{"compound": "Ti2WRu", "space_group": "P4/mmm", "method": "PBEsol", "density of states within about 0.4 eV of the Fermi level [states/eV per atom]": 0.810}